Q: What does LAK on r2SCAN geometries give for the 96 O atoms in amorphous InGaZnO4 (cooled at 270 K/ps) (defect-free, quenched sample 3) (remark: such values missed their lab check; a learned potential made the glass)?
A: The site-averaged absolute value of C_Q for ¹⁷O (all O sites) is 3.56 MHz, the magnitude of the ¹⁷O quadrupole coupling constant C_Q averaged over the 48 atoms with 3 metal nearest neighbors is 4.60 MHz and the magnitude of the ¹⁷O quadrupole coupling constant C_Q averaged over the 47 atoms with 4 metal nearest neighbors is 2.43 MHz.